DFT results

Q: What does DFT-r2SCAN give for an ordered alloy with Sb on 1 of 8 As sites in GaAs in F-43m, cubic (cell formula Ga8As7Sb, SG F-43m, charge 0) (remark: good to about 1 Å³)?
A: The volume change per Sb atom (from the pure host) is 11.9 Å³.